First-principles data

Ru3Rh2Al5 [P4/mmm, tetragonal], (100) plane strained biaxially by +2%, remaining dimensions unchanged by DFT (PBEsol) (remark: doubtful: the k-mesh, or the interpolation on it, may be too coarse) → density of states at the Fermi level 0.593 states/eV per atom
Ti4Al2CN [P-3m1] by r²SCAN+rVV10 → density of states at the Fermi level 0.482 states/eV per atom